Co2Mo2Si3Ge (P4mm)
functional: LDA
volume: 12.2 Å³/atom

YIn4 (P21/m)
functional: PBEsol
volume: 24.2 Å³/atom

AlSBr (P3m1)
functional: HSE06+D3
volume: 25.5 Å³/atom

ZrScRu7 (Cm)
functional: r²SCAN
volume: 15.8 Å³/atom